Relaxed structures from a DFT study of CH3CCH3 adsorbed on Al-terminated Ni2Al3(10-11)

They can include metastable forms and reference structures, such as a clean host or a free molecule. Learned potentials proposed many of the starting structures, and made any amorphous part.

A slab (Al60C3H6Ni30), relaxed in rev-vdW-DF2 with the first 50 atoms held:
99
Lattice="11.7163 0 0 -5.5533 10.3166 0 0 0 25" pbc="T T F"
Al 5.361 1.13 6
Al 1.908 3.193 6
Al -1.546 5.256 6
Al 6.716 7.32 6
Al 3.262 9.383 6
Al 2.685 0.572 6.107
Al 8.154 1.882 6.054
Al -0.769 2.635 6.107
Al 4.7 3.946 6.054
Al 7.493 4.698 6.107
Al 1.246 6.009 6.054
Al 4.039 6.762 6.107
Al -2.208 8.072 6.054
Al 0.585 8.825 6.107
Al 6.055 10.136 6.054
Ni 9.837 0.777 7.418
Ni 6.383 2.841 7.418
Ni 2.929 4.904 7.418
Ni -0.524 6.967 7.418
Ni -3.978 9.031 7.418
Ni 7.162 0.221 7.528
Ni 3.708 2.284 7.528
Ni 0.254 4.348 7.528
Ni -3.2 6.411 7.528
Ni 5.063 8.474 7.528
Al 2.598 0.427 8.839
Al -0.856 2.49 8.839
Al 7.407 4.553 8.839
Al 3.953 6.617 8.839
Al 0.499 8.68 8.839
Al 5.391 1.179 8.892
Al 8.184 1.932 8.946
Al 1.937 3.243 8.892
Al 4.73 3.995 8.946
Al -1.517 5.306 8.892
Al 1.276 6.059 8.946
Al 6.746 7.369 8.892
Al -2.178 8.122 8.946
Al 3.292 9.433 8.892
Al 6.085 10.185 8.946
Ni 7.074 0.074 10.257
Ni 3.62 2.138 10.257
Ni 0.166 4.201 10.257
Ni -3.287 6.264 10.257
Ni 4.975 8.328 10.257
Ni 0.945 1.582 10.366
Ni 9.207 3.645 10.366
Ni 5.753 5.708 10.366
Ni 2.299 7.771 10.366
Ni -1.155 9.835 10.366
Al 8.112 1.8 11.649
Al 1.213 5.915 11.631
Al -2.266 7.992 11.626
Al 5.991 10.052 11.625
Al 2.6 0.426 11.671
Al 4.633 3.866 11.651
Al 7.425 4.567 11.722
Al -1.496 5.37 11.729
Al 3.969 6.631 11.726
Al 0.518 8.71 11.696
Al 5.415 1.226 11.766
Al -0.825 2.558 11.778
Al 6.765 7.4 11.768
Al 3.31 9.472 11.769
Al 1.948 3.257 11.864
Ni 0.829 1.388 13.134
Ni 9.11 3.44 13.249
Ni 5.651 5.506 13.213
Ni -0.478 7.088 13.2
Ni 2.192 7.59 13.19
Ni -3.925 9.092 13.24
Ni -1.266 9.652 13.18
Ni 9.883 0.851 13.271
Ni 6.421 2.922 13.273
Ni 2.966 4.973 13.305
Al 2.72 0.667 14.367
Al 7.983 1.602 14.43
Al 4.495 3.635 14.427
Al -1.504 5.226 14.393
Al 1.061 5.761 14.373
Al -2.373 7.77 14.392
Al 5.914 9.864 14.387
Al 5.353 1.097 14.469
Al 7.553 4.758 14.481
Al 4.066 6.798 14.481
Al 6.7 7.294 14.474
Al 0.622 8.887 14.451
Al 3.262 9.351 14.465
Al -0.782 2.561 14.666
Al 1.815 3.153 14.725
C 0.46 2.808 16.266
H 0.884 0.628 16.429
H 0.03 4.905 16.808
C 0.699 1.521 17.062
C 0.215 3.923 17.279
H -0.168 1.279 17.706
H 1.576 1.61 17.731
H -0.66 3.705 17.922
H 1.082 4.045 17.957

A slab (Al60C3H6Ni30), relaxed in rev-vdW-DF2 with the first 50 atoms held:
99
Lattice="11.7163 0 0 -5.5533 10.3166 0 0 0 25" pbc="T T F"
Al 5.361 1.13 6
Al 1.908 3.193 6
Al -1.546 5.256 6
Al 6.716 7.32 6
Al 3.262 9.383 6
Al 2.685 0.572 6.107
Al 8.154 1.882 6.054
Al -0.769 2.635 6.107
Al 4.7 3.946 6.054
Al 7.493 4.698 6.107
Al 1.246 6.009 6.054
Al 4.039 6.762 6.107
Al -2.208 8.072 6.054
Al 0.585 8.825 6.107
Al 6.055 10.136 6.054
Ni 9.837 0.777 7.418
Ni 6.383 2.841 7.418
Ni 2.929 4.904 7.418
Ni -0.524 6.967 7.418
Ni -3.978 9.031 7.418
Ni 7.162 0.221 7.528
Ni 3.708 2.284 7.528
Ni 0.254 4.348 7.528
Ni -3.2 6.411 7.528
Ni 5.063 8.474 7.528
Al 2.598 0.427 8.839
Al -0.856 2.49 8.839
Al 7.407 4.553 8.839
Al 3.953 6.617 8.839
Al 0.499 8.68 8.839
Al 5.391 1.179 8.892
Al 8.184 1.932 8.946
Al 1.937 3.243 8.892
Al 4.73 3.995 8.946
Al -1.517 5.306 8.892
Al 1.276 6.059 8.946
Al 6.746 7.369 8.892
Al -2.178 8.122 8.946
Al 3.292 9.433 8.892
Al 6.085 10.185 8.946
Ni 7.074 0.074 10.257
Ni 3.62 2.138 10.257
Ni 0.166 4.201 10.257
Ni -3.287 6.264 10.257
Ni 4.975 8.328 10.257
Ni 0.945 1.582 10.366
Ni 9.207 3.645 10.366
Ni 5.753 5.708 10.366
Ni 2.299 7.771 10.366
Ni -1.155 9.835 10.366
Al 4.668 3.864 11.647
Al -2.266 8.01 11.637
Al 6.008 10.071 11.635
Al 2.595 0.446 11.717
Al 8.091 1.771 11.711
Al 7.405 4.558 11.697
Al -1.502 5.375 11.713
Al 1.199 5.913 11.659
Al 3.964 6.624 11.701
Al 0.521 8.732 11.734
Al 3.342 9.473 11.714
Al 5.406 1.23 11.779
Al -0.802 2.553 11.783
Al 1.983 3.274 11.775
Al 6.764 7.41 11.789
Ni 9.124 3.48 13.125
Ni 9.857 0.866 13.177
Ni 5.629 5.515 13.233
Ni -0.47 7.042 13.23
Ni 2.186 7.607 13.173
Ni -1.266 9.649 13.22
Ni 0.806 1.391 13.286
Ni 6.49 2.909 13.331
Ni 2.995 4.988 13.279
Ni -3.928 9.128 13.29
Al -1.419 5.153 14.349
Al 2.806 0.753 14.428
Al 4.485 3.535 14.382
Al 7.602 4.813 14.397
Al 4.088 6.933 14.421
Al -2.388 7.722 14.388
Al 3.085 9.509 14.355
Al 5.79 9.81 14.358
Al 5.562 1.026 14.468
Al 1.749 3.248 14.466
Al 1.151 5.836 14.477
Al 6.703 7.306 14.503
Al 0.554 8.775 14.541
Al 8.225 1.879 14.806
Al -0.897 2.497 14.77
C 9.535 2.199 16.366
H 10.086 0.078 16.704
H 8.998 4.321 16.718
C 9.874 1.01 17.262
C 9.252 3.396 17.271
H 10.762 1.218 17.89
H -1.593 3.639 17.911
H 9.044 0.776 17.957
H 8.405 3.192 17.954

A slab (Al60C3H6Ni30), relaxed in rev-vdW-DF2 with the first 50 atoms held:
99
Lattice="11.7163 0 0 -5.5533 10.3166 0 0 0 25" pbc="T T F"
Al 5.361 1.13 6
Al 1.908 3.193 6
Al -1.546 5.256 6
Al 6.716 7.32 6
Al 3.262 9.383 6
Al 2.685 0.572 6.107
Al 8.154 1.882 6.054
Al -0.769 2.635 6.107
Al 4.7 3.946 6.054
Al 7.493 4.698 6.107
Al 1.246 6.009 6.054
Al 4.039 6.762 6.107
Al -2.208 8.072 6.054
Al 0.585 8.825 6.107
Al 6.055 10.136 6.054
Ni 9.837 0.777 7.418
Ni 6.383 2.841 7.418
Ni 2.929 4.904 7.418
Ni -0.524 6.967 7.418
Ni -3.978 9.031 7.418
Ni 7.162 0.221 7.528
Ni 3.708 2.284 7.528
Ni 0.254 4.348 7.528
Ni -3.2 6.411 7.528
Ni 5.063 8.474 7.528
Al 2.598 0.427 8.839
Al -0.856 2.49 8.839
Al 7.407 4.553 8.839
Al 3.953 6.617 8.839
Al 0.499 8.68 8.839
Al 5.391 1.179 8.892
Al 8.184 1.932 8.946
Al 1.937 3.243 8.892
Al 4.73 3.995 8.946
Al -1.517 5.306 8.892
Al 1.276 6.059 8.946
Al 6.746 7.369 8.892
Al -2.178 8.122 8.946
Al 3.292 9.433 8.892
Al 6.085 10.185 8.946
Ni 7.074 0.074 10.257
Ni 3.62 2.138 10.257
Ni 0.166 4.201 10.257
Ni -3.287 6.264 10.257
Ni 4.975 8.328 10.257
Ni 0.945 1.582 10.366
Ni 9.207 3.645 10.366
Ni 5.753 5.708 10.366
Ni 2.299 7.771 10.366
Ni -1.155 9.835 10.366
Al 8.124 1.804 11.643
Al 6.001 10.072 11.643
Al 5.436 1.218 11.728
Al 1.953 3.333 11.696
Al 4.646 3.846 11.672
Al -1.445 5.364 11.696
Al 1.205 5.94 11.687
Al 3.941 6.63 11.705
Al 6.759 7.427 11.727
Al -2.269 7.978 11.672
Al 0.515 8.676 11.704
Al 2.622 0.5 11.761
Al -0.836 2.522 11.754
Al 7.46 4.608 11.76
Al 3.313 9.469 11.8
Ni 5.666 5.563 13.093
Ni -1.242 9.689 13.095
Ni 6.407 2.909 13.206
Ni -3.93 9.083 13.205
Ni 9.896 0.875 13.328
Ni 0.829 1.391 13.253
Ni 9.097 3.451 13.254
Ni 2.973 4.988 13.297
Ni -0.47 7.046 13.296
Ni 2.175 7.564 13.292
Al 2.312 2.934 14.267
Al -1.956 5.485 14.27
Al 5.117 1.252 14.392
Al 7.899 1.555 14.403
Al 4.174 6.86 14.44
Al 6.934 7.165 14.393
Al 0.609 8.993 14.439
Al 5.888 9.758 14.403
Al -0.639 2.846 14.509
Al 0.983 5.567 14.499
Al 3.248 9.359 14.514
Al 2.62 0.392 14.629
Al 4.699 3.933 14.557
Al 7.369 4.56 14.625
Al -2.22 8.061 14.556
C 0.165 4.198 15.887
H 2.084 3.079 16.377
H -1.758 5.312 16.377
C 1.214 3.592 16.843
C -0.872 4.826 16.842
H 0.764 2.826 17.502
H -1.309 4.067 17.518
H 1.668 4.366 17.492
H -0.421 5.615 17.474
